Compound & Symmetry & Case & Theory & Remark & Result \\
\hline
orthorhombic Al$_3$PAs$_2$ & No. 44 & pressure: 8 GPa & r2SCAN & - & lowest optical phonon frequency at Γ (imaginary shown as negative) 93.86 cm-1; orientation-averaged phonon thermal conductivity at 300 K 57.73 W/(m·K); mean κ$_{lat}$ of the monoisotopic crystal at T = 300 K 57.73 W/(m·K) \\
cubic Na$_3$YO$_3$ & No. 221 & - & HSE06 & - & theoretical minimum direct energy gap 3.187 eV; orientationally averaged effective hole mass (harmonic average) 0.761 m₀ \\
rhombohedral LiMgTeI & No. 160 & - & DD-RSH-CAM & - & theoretical E$_{gap}$ 4.3 eV \\
orthorhombic Mg$_2$SO & No. 65 & - & r2SCAN & - & theoretical E$_{gap}$ 2.8 eV \\
tetragonal WPt$_2$Cu & No. 123 & (100) biaxial strain, ε = -1.5% & r2SCAN & - & mean density of states in a window of roughly ±0.2 eV centred on E$_F$ 0.420 states/eV per atom; mean Fermi velocity ⟨v$_F$⟩ 5.750 10⁵ m/s; strain energy E$_s$ 9.081 meV atom⁻¹; avg. in-plane stress (+ = tension) -6.979 GPa \\
Al2TaC3 & P-3m1 & +2% biaxial strain in the (10-10) plane & BEEF-vdW & - & mean density of states in a window of roughly ±0.2 eV centred on E$_F$ 0.294 states/eV per atom; strain energy E$_s$ 10.63 meV atom⁻¹; avg. in-plane stress (+ = tension) 8.132 GPa \\
monoclinic Ag$_2$Pd$_2$Ni & No. 10 & - & HSE06 & - & mean density of states in a window of roughly ±0.4 eV centred on E$_F$ 0.258 states/eV per atom; degree of spin polarisation around E$_F$ -6.97 %; maximum local spin moment 1.022 μ_B \\
rhombohedral PtNiSi$_4$ & No. 166 & - & OFR2 & - & formation energy -0.4 eV/atom \\
hexagonal barium nickelate & No. 186 & - & PBEsol+DMFT & - & theoretical E$_{gap}$ 1.9 eV \\
tetragonal MgZnGeS$_4$ & No. 82 & - & PBEsol & - & volume 21 Å³ per atom \\
tulameenite (FePt$_2$Cu) & - & - & PBEsol & - & volume 13 Å³ per atom \\
LuZnSn2 & P4/nmm & - & PBEsol & - & volume 22 Å³ per atom \\
Pb5S3Se2 & Immm & - & PBEsol & without LO-TO splitting & highest-frequency Γ mode without LO–TO splitting 213 cm-1 \\
rhombohedral Ga$_3$AlP$_4$ & No. 160 & - & PBEsol & - & volume 20 Å³ per atom \\
rhombohedral Cd$_3$ZnSTe$_3$ & No. 160 & (11-20) biaxial strain, ε = -1.5% & Stillinger-Weber (force field) & - & lowest optical phonon frequency at Γ (imaginary shown as negative) 38.49 cm-1 \\
tetragonal Y$_6$ZnHg$_3$In$_2$ & No. 107 & - & r²SCAN+SOC & - & volume 25 Å³ per atom \\